Calculated properties

yttrium gallium aluminum nitride YGaAlN3 in Cm by PBEsol → average distance from Y to its 4 nearest neighbors 2.180 Å